crystal  space group  case  method  remark  result  expt.
rhombohedral MnPt3Sb8  No. 148  -  PBEsol+DMFT  not the ground state  largest lasting magnetic moment of any d shell in the paramagnetic regime 2.889 μ_B; instantaneous d-shell moment (maximum over sites) 3.135 μ_B  -
Ba2Bi2O2Se3  C2/m  Ge substituting for Bi, 1 in 6  r²SCAN  -  ΔE_sub 0.89 eV  -
monoclinic SrAuSbTe3  No. 11  (010)-oriented surface, 11.0 Å thick film  rSCAN  -  electron affinity 3.86 eV  -
orthorhombic aluminum arsenate  No. 65  -  r2SCAN+rVV10  -  enthalpy of formation -2.24 eV atom⁻¹  AlAsO4 (P3121): formation enthalpy -1431.1 kJ/mol (298.15 K)